At the r2SCAN with HSE06's shift level, antimony-selenium-sulfur glass (25 at.% Sb, 44 at.% Se and 31 at.% S) shows a calculated Tauc gap of 1.645 eV and a refractive index at 1550 nm of 2.753.